First-principles data

PET-OMat-S (machine-learned potential) run on Bi2SSeTe, sheet, +1.5% biaxial strain in its plane finished: ΔE vs. the undeformed cell = 2.891 meV per atom, mean in-plane 2D stress (positive = tensile) = 0.969 N/m
MEAM (force field) run on Fe4Ni3 [Immm], -2.4% biaxial strain in the (001) plane finished: ΔE vs. the undeformed cell = 15.31 meV per atom, half-trace of the in-plane stress tensor (compression negative) = -9.057 GPa